Simulation summary

With RPBE at r2SCAN's lattice, we obtain for the Ga–N complex (Ga_Al–N_O) in α-Al₂O₃ (R3̄c) (charge -1, C1 symmetry, local vibrational mode: the only one) (remark: its lab check passed, but had no case like this) a harmonic frequency of 940 1/cm. With HSE06 on r2SCAN+rVV10 geometries, we obtain for rock-salt ZnO with 12.5% Y substitution and 6.25% compensating cation vacancies (both per cation site) (stress-free, one quasi-random Zn39Y6O48 cell) (remark: this method missed its lab check) a calculated Eg (counting any defect levels) of 3.2 eV. With HSE06, we obtain for the Si–O complex (Si_Hf–Oᵢ) in ferroelectric orthorhombic HfO₂ (charge -1, spin 1/2, about C1 symmetry, nucleus: Si with 6 O at 1.75 to 2.00 Å, part of the defect, 1.76 Å from the atom with the most spin) (remark: this charge is never the stable one; the electron may be partly the host's own; the isotropic part lacks core polarization) a ²⁹Si A-tensor principal component of least magnitude of 16.8 MHz, a ²⁹Si hyperfine parameter A2 (principal values ordered by magnitude) of 19.3 MHz and a largest-magnitude principal value of the ²⁹Si hyperfine tensor of 19.6 MHz. With r2SCAN with semicore states, we obtain for a Ga atom (bonded to 4 O at 1.82 to 1.87 Å) in amorphous 2:3:1 indium-gallium-zinc oxide (defect-free, quenched sample 4) (remark: such values missed their lab check; a learned potential made the glass) a ⁷¹Ga NMR quadrupolar coupling parameter C_Q of 17.7 MHz. Calculations on an Al atom (bonded to 4 O at 1.72 to 1.90 Å; 3.2 Å from the defect's centre; 5.9 Å into the amorphous Al2O3 from the other interface) at an O vacancy (charge +2; 6.7 Å into the amorphous Al2O3 from the interface) in a stack of Al2O3 on Si(001) with HSE06 (remark: one small model of the interface; includes a wider rearrangement of the stack; atoms move off their sites) yield a ground-state intrinsic atomic orbital (IAO) charge on the aluminum atom of 1.35 e. With r2SCAN+rVV10, we obtain for t-phase ZrO₂ (space group P42/nmc) with 3.12 cation% Si and 3.12 cation% Ti (stress-free, one quasi-random Zr30SiTiO64 cell) (remark: this method missed its lab check) a mean static dielectric constant at fixed strain of 44.4, a smallest principal value of εr^S (static) of 19.6, an intermediate principal value of the clamped static dielectric tensor of 53.3 and a maximum principal value of the clamped static dielectric tensor (constant strain) of 60.4. With TASK on r2SCAN+rVV10 geometries, we obtain for 2H-MoS2 (P63/mmc) with As on 6.25% of the S sites (2.3×10²¹ cm⁻³) (bulk layered crystal, periodic array of neutral dopants, at the undoped r2SCAN+rVV10 lattice, no spin-orbit coupling) (remark: not checked against measurements) an energy of the conduction valley at K relative to the valley between Γ and K (undoped host) of -0.072 eV. Calculations on a Mo atom (in Cl2Mo; bonded to 2 Cl, and to 4 Co of the surface) of the adsorbed product of the step MoCl3* → MoCl2* + Cl* (earlier: MoCl5 dissociates at its bond to Cl, then the fragment gives Cl to the face) on clean Co(0001) (coverage 1.19 per nm²) with RPBE ΔSCF on r2SCAN+rVV10 geometries (remark: not checked against measurements; the product may have lower forms; about the mean of a spin-split line; less sure for a transition metal in a compound) yield a Mo 3d5/2 core-level shift vs. Mo bonded to 6 C in gaseous molybdenum hexacarbonyl (adsorbate-free surface work function added) of -1.91 eV. Calculations on the reaction Ni(iPr-dad)2* → Ni(iPr-dad)* + iPr-dad* on Al/Ni-terminated NiAl(110) precovered with 0.6 iPr-dad per nm² (1.64 nm² cell, iPr-dad: 1,4-diisopropyl-1,4-diazabutadiene) with harmonic transition-state theory on RPBE//rev-vdW-DF2 (remark: the path may rise further; only an estimate, as no saddle converged; may be too fast, as any rise to the separated fragments isn't counted; the reactant is unbound in this method, so this means little) yield a log₁₀ of the forward rate constant kf (s⁻¹) at 200 °C of -13.4, a log₁₀ of the forward rate constant kf (s⁻¹) at 300 °C of -9.2 and a log₁₀ of the forward rate constant kf (s⁻¹) at 400 °C of -6.2. Calculations on gaseous Ir(CO)(PH3) (name: carbonyl(phosphine)iridium) with binary-encounter-Bethe (BEB) theory on G0W0 levels//ωB97X-D3(BJ) (remark: not checked against measurements) yield a peak value of the total electron ionisation cross-section Q_ion of 16.4 Å² and a peak position of the electron-impact ionization cross section of 68 eV. With r2SCAN molecular dynamics, we obtain for the recoil ejection of SiF(NH2) from the surface of rearranged form of amorphous Si3N4 with NH2 and NH, then modified (added HF: 3.4 per nm²) (kick along the outward normal to the group SiF(NH2) as a whole, which has 2 Si-N bonds to the surface and whose Si lies 2.02 Å below the highest atom, 1.16 nm² cell at 0 K, one trajectory after a recoil of 14.58 eV) (remark: a learned potential made the glass) a largest substrate-atom displacement u_max at the instant the emitted SiF(NH₂) gets clear of 2.33 angstrom. With PBEsol on r2SCAN geometries, we obtain for interstitially incorporated W in amorphous TiO₂ (mean over cells' lowest sites) (remark: not checked against measurements; a learned potential made the glass; charge or spin leaves the guest in some cells; a charge between them is left out, as it didn't stay on the guest) an E(4+/6+) - E_VBM of 2.21 eV. Calculations on an As vacancy near the interface of Al2O3 on Ga-terminated GaAs(001) (1.7 Å into the GaAs from interface 1, the upper cation-terminated (001) face of GaAs against Al2O3, at a site bonded to 4 Ga) with r2SCAN (remark: one site in one model; a metastable level in HSE06; the defect moves or rebonds away from this site; includes a wider rearrangement of the stack; not converged with the cell's size; the same calculation in HSE06 missed its lab check) yield a defect transition level (0/-1) above EV of GaAs of 0.66 eV. With r2SCAN + T-matrix and Boltzmann transport, we obtain for a S atom occupying an O lattice site (S_O) in rutile SnO₂ (P4₂/mnm) (neutral, 1e20 defects/cm³, averaged over directions) (remark: this method missed its lab check) a κL reduction at 300 K of 23 % and a defect-induced thermal resistivity at 300 K of 6.5 m K/kW. Calculations on the step from cyclo[CCCH₂CH₂CH(O)CCH₂CH]* and O* (initial state) to cyclo[CCCH₂CH₂CH(O)CCHCH]* and OH* (final state) on the Ir(100) facet with harmonic transition-state theory on r2SCAN+rVV10//rev-vdW-DF2 (remark: the same calculation in rev-vdW-DF2 missed its lab check on barriers) yield a log10 k_fwd (s⁻¹ per site, unit coverages) at 200 °C of 2.6, a log10 k_fwd (s⁻¹ per site, unit coverages) at 300 °C of 4.5, a log10 k_fwd (s⁻¹ per site, unit coverages) at 400 °C of 5.7 and a 300 °C reverse rate constant per site at unit coverages, log10(k/s⁻¹) of 1.8. Calculations on the Ti(CH₃O)Br₃ + CH₃OH → Ti(CH₃O)₂Br₂ + HBr TS (protolysis, gas phase) (singlet path) with ωB97X-D3(BJ) yield a Ti-Br distance (breaking bond) of 3.09 angstrom, a Ti–Br Mayer BO (bond being broken) of 0.32, a H-O distance (breaking bond) of 1.30 angstrom, a H–O Mayer BO (bond being broken) of 0.29, a d(Ti–O) of the forming bond of 1.87 angstrom and a BO_Mayer(Ti–O) of the forming bond of 0.71. With harmonic transition-state theory on RPBE//rev-vdW-DF2, we obtain for the bond scission step c-[C(CH₃)CH₂CH₂CH₂CH₂]* → c-[C(CH₃)CH₂CH₂CH₂CH]* + H* on the Sc/Si termination of ScSi(010) (lattice constants c < a < b) a log₁₀ of the forward rate constant kf (s⁻¹) at 200 °C of 6.6, a log₁₀ of the forward rate constant kf (s⁻¹) at 300 °C of 7.7, a log₁₀ of the forward rate constant kf (s⁻¹) at 400 °C of 8.5 and a 300 °C reverse rate constant per site at unit coverages, log10(k/s⁻¹) of 6.9. With B3LYP-D4/C-PCM with no outer waters, we obtain for the aqueous [Hf(C₂O₄)₂(OH)₂(H₂O)]²⁻ ion (pentagonal bipyramidal, singlet, ligand bound by 4 carboxyl O; ligand, in any protonation state: oxalate) a d_min(Hf–O_carboxyl) of 2.181 angstrom, a d_max(Hf–O_carboxyl) of 2.231 angstrom, a Hf–O distance to the hydroxido ligand of 2.033 angstrom and a d(Hf–OH2) of 2.318 angstrom. Calculations on the Al–Sb complex (Al_Ge–Sb_Ge) in rutile GeO₂ (in its lowest form at each charge) with r2SCAN (remark: not checked against measurements) yield a relaxation volume in charge state 0 of 5.7 Å³, a biaxial strain coefficient of the formation energy, (001) plane, tensile strain positive, charge state q = 0 of -90 meV/% and a ∂E_form/∂ε for [100] uniaxial loading with free lateral relaxation, tensile strain positive, charge 0 of -24 meV/%. Calculations on the recoil ejection of AlF from the surface of F/Al(111) at a coverage of 7.3 atoms/nm² (kick along the outward normal to the group AlF as a whole with ligands that it shared with its neighbours, which has 7 Al-Al and 1 F-Al bonds to the surface and whose Al lies 4.69 Å below the highest atom, 0.83 nm² cell at 0 K) with r2SCAN molecular dynamics (remark: not checked against measurements) yield an estimated final outward KE of escaped AlF following a recoil of 5.364 eV of 0.12 eV, an estimated final outward KE of escaped AlF following a recoil of 5.659 eV of 0.36 eV and an estimated final outward KE of escaped AlF following a recoil of 6.135 eV of 0.83 eV. With r2SCAN, we obtain for a Ga atom (bonded to 4 O; 3.50 Å from the defect) at an O vacancy (charge +2; the missing O was bonded to 1 Ga and 2 Zn; nearest metals Zn at 2.2 Å, Ga at 2.7 Å, Zn at 2.8 Å, Zn at 3.0 Å and Ga at 3.5 Å) in amorphous InGaZnO₄ quenched at 3 K/ps (remark: such values missed their lab check; a learned potential made the glass; includes a lasting rearrangement of the glass) a ⁷¹Ga NMR quadrupolar coupling parameter C_Q of 18.0 MHz and a quadrupolar asymmetry of 0.34. With ωB97M-V//ωB97X-D3(BJ), we obtain for the protonolysis reaction ReF₆(g) + N₂H₄(g) → Re(NH₂NH)F₅(g) + HF(g) a quantum tunnelling correction factor at 100 °C from the Eckart model for the highest transition state of 1.7, a quantum tunnelling correction factor at 200 °C from the Eckart model for the highest transition state of 1.4, a quantum tunnelling correction factor at 300 °C from the Eckart model for the highest transition state of 1.3 and a quantum tunnelling correction factor at 400 °C from the Eckart model for the highest transition state of 1.2. With LAK on r2SCAN geometries, we obtain for an In atom (bonded to 4 O; to 5 O without the defect; 2.24 Å from the defect) at an O vacancy (charge 0; the missing O was bonded to 2 In and 1 Ga; nearest metals In at 1.6 Å, Ga at 1.7 Å, In at 2.2 Å, In at 3.1 Å and Zn at 3.5 Å) in amorphous 3:1:1 indium-gallium-zinc oxide (remark: such values missed their lab check, which had only other elements; a learned potential made the glass) a C_Q (e²qQ/h) of ¹¹⁵In of 277 MHz. With RPBE, we obtain for Mg substituting for Cu at the Σ5 (310)[001] symmetric tilt grain boundary in θ-CuAl2 (1.1 solute atoms per nm²) (remark: not checked against measurements; may include another fault beside the boundary) a segregation energy relative to the equivalent site in bulk CuAl₂ (negative if bound), most stable site of -0.21 eV. Calculations on SiH₂SiH₂(ads) → 2 SiH₂(ads) on Ti₅Si₃(0001) with Si/Ti termination with optB88-vdW//rev-vdW-DF2 (remark: the same calculation in rev-vdW-DF2 missed its lab check; the program warned about an electronic state) yield a reaction barrier measured from the adsorbed reactant of 0.80 eV. Calculations on Ni on La's site in hexagonal La2O3 (P-3m1) (net spin 2 μB at charge -1 and 1 μB at charge -2, in a metastable form at charge -2) with HISS + one-dimensional multiphonon theory with HSE06 coupling (remark: it has rearranged away from the named sites; one vibration describes it poorly; such values missed their lab check badly, and real capture can be far faster) yield a direct multiphonon electron capture cross-section at 300 K, charge state -1 of 4.2e-15 cm². With TASK, we obtain for a missing oxygen atom near the interface of o-Hf₀.₅Zr₀.₅O₂(100) on a-SiO₂ (1.8 Å into the orthorhombic Hf0.5Zr0.5O2 from interface 1) (remark: one site in one model; shallow levels aren't counted; the defect moves or rebonds away from this site) a favoured charge state with the Fermi level at the valence band edge of orthorhombic Hf₀.₅Zr₀.₅O₂ of 2 e and a stable charge state with the Fermi level at the CBM of orthorhombic Hf₀.₅Zr₀.₅O₂ of -2 e. With r2SCAN, we obtain for bismuth in place of an tantalum atom in amorphous Ta₅₀N₃₂O₁₈ (mean over sites) (remark: not checked against measurements; a learned potential made the glass; some hops differ from the host atom's; only 2 sites gave a value; sites were chosen for an easy hop of the host's atom) a defect-pair binding energy with a neighbouring V_Ta (positive: attractive, negative: repulsive) of 0.21 eV. With PBE0-D3(BJ)//ωB97X-D3(BJ) (ωB97X-V for some structures), we obtain for the gas-phase ligand exchange MoOCl4 + Al(N(CH3)2)3 → MoO(N(CH3)2)Cl3 + Al(N(CH3)2)2Cl (remark: not checked against measurements) an activation enthalpy at 298 K relative to the separated reactants on the singlet surface of -91.8 kJ/mol. Calculations on an In atom (bonded to 5 O; 2.79 Å from the defect) at an O vacancy (charge +2; the missing O was bonded to 3 In; nearest metals In at 2.3 Å, In at 2.7 Å, In at 2.8 Å, Zn at 2.9 Å and Zn at 3.0 Å) in non-crystalline In-Zn oxide of metal composition In:Zn = 2:1 with HSE06 on r2SCAN geometries (remark: such values missed their lab check, which had only other elements; a learned potential made the glass; includes a lasting rearrangement of the glass) yield a C_Q (e²qQ/h) of ¹¹⁵In of 232 MHz. Calculations on the reaction MoH2Cp2* + O* → MoH2(cyclo[CCHCHCHCH])(Cp)* + OH* on Mo(110) precovered with 6.8 O per nm² (1.75 nm² cell) with optB88-vdW//rev-vdW-DF2 (remark: the same calculation in rev-vdW-DF2 missed its lab check on clean surfaces' barriers; an adsorbate's ring lies on the surface, and has nearly left its metal) yield an E_act vs. separately adsorbed reactants of 1.55 eV. Calculations on a regular near-interface Si–Si bond in SiO₂/Si(001) model 3 (1.6 Å into the Si from interface 1, total charge 0, reaction: Si-Si + H2S → Si-SH + H-Si) with r2SCAN+rVV10 (remark: one path at one site in one model; an end point may not be fully relaxed; not checked against measurements) yield an energy of the reaction-path starting point relative to the neutral site and H₂S at infinite separation of 0.41 eV.